{"formula": "AlN", "case": "calcium–silicon defect pair (Ca(Al)–Si(Al)), charge 0, atom: Ca with 5 N at 2.18 to 2.95 Å, part of the defect", "xc": "r2SCAN ΔSCF", "remark": "such values missed their lab check, which had only other elements", "Ca 2p core-level binding energy shift relative to substitutional Ca on the Al site in charge state -1 [eV]": 0.60, "initial-state contribution to the Ca 2p core-level shift relative to substitutional Ca on the Al site in charge state -1 [eV]": 0.59, "final-state component of the Ca 2p CLS (vs. Ca_Al with q = -1) [eV]": 0.01}
{"formula": "m-HfO₂", "case": "calcium–sulfur defect pair (Ca(Hf)–S(O)), charge -2, on the O site with 3 Hf at 2.04 to 2.14 Å, atom: Ca with 6 O at 2.20 to 2.43 Å and 1 S at 2.70 Å, part of the defect", "xc": "r2SCAN ΔSCF", "remark": "such values missed their lab check, which had only other elements", "Ca 2p core-level binding energy shift relative to substitutional Ca on the Hf site in charge state -2 [eV]": 0.13, "initial-state contribution to the Ca 2p core-level shift relative to substitutional Ca on the Hf site in charge state -2 [eV]": 0.30, "final-state component of the Ca 2p CLS (vs. Ca_Hf with q = -2) [eV]": -0.17}
{"formula": "monoclinic ZrO₂", "sg": "P2₁/c", "case": "calcium–chlorine defect pair (Ca(Zr)–Cl(O)), charge -1, on the O site with 3 Zr at 2.05 to 2.16 Å, atom: Ca with 6 O at 2.21 to 2.44 Å and 1 Cl at 2.66 Å, part of the defect", "xc": "PBEsol ΔSCF on r2SCAN geometries", "remark": "such values missed their lab check, which had only other elements", "Ca 2p core-level binding energy shift relative to substitutional Ca on the Zr site in charge state -2 [eV]": 0.46}
{"formula": "α-Al₂O₃", "sg": "R-3c", "case": "calcium–silicon defect pair (Ca(Al)–Si(Al)), charge -2, atom: Ca with 6 O at 2.06 to 2.34 Å, part of the defect", "xc": "r2SCAN ΔSCF", "remark": "such values missed their lab check, which had only other elements", "Ca 2p core-level binding energy shift relative to substitutional Ca on the Al site in charge state -1 [eV]": -0.14, "initial-state contribution to the Ca 2p core-level shift relative to substitutional Ca on the Al site in charge state -1 [eV]": 0.02, "final-state component of the Ca 2p CLS (vs. Ca_Al with q = -1) [eV]": -0.16}